DFT results

WC-type zirconium monotelluride, Cl atom occupying a Te lattice site (Cl_Te), 1 in 18 / LDA (remark: doubtful: it includes the strain energy of another functional's geometry) / energy of substitution 0.43 eV
InAlAsSb (Cm), neutral In vacancy (next to 3 As and 1 Sb), 32-atom cell, from the pure elements / GGA-PBEsol (remark: doubtful) / E_form 2.68 eV